Simulation summary

At the WC level, Ba$_{2}$BiSbO$_{4}$Cl$_{2}$ in Amm2 (remark: doubtful: it includes the strain energy of another functional's geometry) shows an alloy formation enthalpy from the Cmcm parent compounds BaSbO$_{2}$Cl and BaBiO$_{2}$Cl of -0.829 meV atom⁻¹.